Q: What does HSE06 hybrid DFT give for substitutional Ag on the Sn site in inverse spinel zinc orthostannate (P4122, No. 91)?
A: The nearest-neighbour distance dNN of Ag (neighbour: O), charge -2 is 2.13 Å and the Ag off-site displacement, q = -2 is 0.04 Å.

Q: What does r²SCAN ΔSCF on r²SCAN+rVV10 geometries give for an S atom (bonded to 2 H, and to Ir of the surface) of intact adsorbed H2S on clean Ir(111) (coverage 0.98 per nm²) (remark: at best metastable, as a reacted form is lower)?
A: The binding energy of the S 2p3/2 photoemission line (zero at the Fermi level, calibrated using one measured line) is 163.95 eV.

Task: estimate the HSE06 on r²SCAN geometries result for a Zn atom (bonded to 4 O at 1.89 to 2.12 Å) in amorphous-phase InGaZnO4 (defect-free, quenched sample 2) (remark: such values missed their lab check; a learned potential made the glass).
Answer: QCC C_Q for Zn-67 40.5 MHz

Q: What does r2SCAN meta-GGA give for Nb on Si's site in diamond cubic Si (Fd-3m) (net spin 0 μB at charge +1 and 1 μB at charge 0) (remark: one vibration describes it poorly; such values missed their lab check)?
A: The SHR in charge state +1, from the geometry of charge state 0 is 19, the effective phonon energy ħΩ in charge state +1, along the +1/0 configuration coordinate is 16 meV, the SHR in charge state 0, from the geometry of charge state +1 is 21 and the effective phonon energy ħΩ in charge state 0, along the +1/0 configuration coordinate is 14 meV.

Q: What does rev-vdW-DF2 give for the reaction Al(CH3CH(CH2)CH3)Cl2* → AlCl2* + CH3CH(CH2)CH3* on Al/Ni-terminated NiAl(110) (remark: this method missed its lab check)?
A: The reaction barrier measured from the adsorbed reactant is 0.74 eV and the transition-state energy relative to the gas-phase reactant is -1.04 eV.

Q: What does HSE06 hybrid DFT give for substitutional Br on the O site in rutile titania (P42/mnm, No. 136)?
A: The nearest-neighbour distance dNN of Br (neighbour: Ti), charge +1 is 2.39 Å, the Br off-site displacement, q = +1 is 0.34 Å, the nearest-neighbour distance dNN of Br (neighbour: Ti), charge 0 is 2.39 Å and the Br off-site displacement, q = 0 is 0.35 Å.

Q: What does ωB97M-V/C-PCM//B3LYP-D4 give for the aqueous Ga(OH)F(H2O)-OGa(OH)2(H2O) + H2O2 reaction (Ga–O cleaved, etchant O–O bond preserved, Ga2O3 cluster model) (3 further explicit waters, etchant at 1 mol/L, a path on which the metal first binds the new group) (remark: this method missed its lab check; the change with temperature is unreliable; the metal has fewer neighbors than in many solids, so may react far more easily than its film; the metal may hold too few waters; ωB97M-V's barriers on metals are below measured ones; forms with a further bridge, which can be much lower, were left out)?
A: The log10(k_Eyring/s⁻¹) per bond at 80 °C with 1 mol/L etchant is 6.9.

Q: What does DFT-LDA give for (Be, Ti)-codoped w-AlN with Be on 16.7% and Ti on 16.7% of cation sites (stress-free, one quasi-random Al32Be8Ti8N48 cell, single domain) (remark: not checked against measurements)?
A: The elastic stiffness C11 is 348 GPa, the elastic stiffness C12 is 149 GPa, the elastic stiffness C13 is 133 GPa, the elastic stiffness C33 is 247 GPa and the elastic stiffness C44 is 108 GPa.

Q: What does r2SCAN meta-GGA give for a Zn atom (bonded to 4 O at 1.92 to 2.12 Å) in amorphous Ga-Zn oxide (Ga:Zn = 1:2) (defect-free, quenched sample 1) (remark: such values missed their lab check; a learned potential made the glass)?
A: The QCC C_Q for Zn-67 is -19.9 MHz and the quadrupolar asymmetry is 0.60.

Task: estimate the r²SCAN+rVV10 result for polar orthorhombic (Pca21) HfO2 with Al on 12.5% of the cation sites and compensating vacancies on 3.12% of the O sites ((001) film at +2% biaxial strain, one quasi-random Hf28Al4O62 cell) (remark: a more distorted form of the stress-free polar phase is lower).
Answer: volume/cation 33.78 Å^3, average polar anion displacement relative to the fluorite structure 0.176 Å and σ∥ (mean in-plane stress, tensile positive) 7.0 GPa

Q: What does HISS give for N on a lattice site in germanium (net spin 0 μB at charge +1 and 1 μB at charge 0) (remark: such barriers missed their lab check, and real ones can be far lower)?
A: The activation barrier for capture of an electron at charge +1, Marcus model is 1.75 eV, the classical activation energy for hole capture at charge 0, from the CC diagram is 1.75 eV and the Marcus activation energy for hole capture by the defect in charge state 0 is 1.99 eV.

Q: What does r2SCAN meta-GGA give for interstitially incorporated Cu in amorphous MgSiO3 (charge +2, mean over cells' lowest sites) (remark: a learned potential made the glass)?
A: The Bader charge on the Cu atom is 1.17 e and the total magnetisation is 1 μ_B.

Task: estimate the RPBE ΔSCF on r²SCAN+rVV10 geometries result for an N atom (in C3H8N; bonded to 2 C, and to Ti of the surface) of the adsorbed product of the step Hf(NEtMe)4 → Hf(NEtMe)3* + NEtMe* on clean TiN(100) (coverage 0.86 per nm²) (remark: not checked against measurements; the product may have lower forms; the hole is probably overscreened in this small cell).
Answer: core-level N 1s binding-energy shift (relative to N bonded to 2 C and Hf in gaseous Hf(NEtMe)4, after adding the adsorbate-free surface's work function) -2.15 eV

Task: estimate the rev-vdW-DF2//r²SCAN+rVV10 result for the reaction O-[C4H12NSi]* + Ru(EtCp)(NC4H4) → O-Ru(NC4H4)* + [C4H12NSi]EtCp (Ru(EtCp)(NC4H4) = (ethylcyclopentadienyl)(pyrrolyl)ruthenium) at a full inhibitor layer of bis(dimethylamino)dimethylsilane (bound by SiMe2(NMe2)2 + H* → SiC4H12N* + C2H7N; 2.1 per nm²), less one molecule per cell, on a-SiO2 slab with 4.1 surface OH per nm² (1.45 nm² cell) (remark: not checked against measurements; from a constrained structure, not a true saddle; one patch of a glass that a learned potential made; the reference layer relaxed to a lower form; the slab has a lower form).
Answer: apparent activation energy relative to the separated reactants 3.90 eV and transition-state energy relative to the adsorbed state 4.91 eV

Q: What does scalar-relativistic r²SCAN give for an isolated pair of neutral Zn and Pt atoms (lowest electronic state found, spin-unrestricted)?
A: The difference between the numbers of majority- and minority-spin electrons at 0.35 Å is 2, the difference between the numbers of majority- and minority-spin electrons at 0.4 Å is 2, the difference between the numbers of majority- and minority-spin electrons at 0.45 Å is 2, the difference between the numbers of majority- and minority-spin electrons at 0.5 Å is 0.00, the difference between the numbers of majority- and minority-spin electrons at 0.6 Å is 0.00 and the difference between the numbers of majority- and minority-spin electrons at 0.7 Å is 0.00.

Task: estimate the HSE06 hybrid DFT result for a vacant Ge site in alpha-quartz germania (charge -3, spin 1/2, about C1 symmetry, nucleus: Ge with 4 O at 1.73 to 1.77 Å, 1.77 Å from the atom with the most spin) (remark: this charge is never the stable one; the isotropic part lacks core polarization).
Answer: a_iso(⁷³Ge) 27.3 MHz and ⁷³Ge axial hyperfine parameter b (defined by A∥ = a + 2b) 0.50 MHz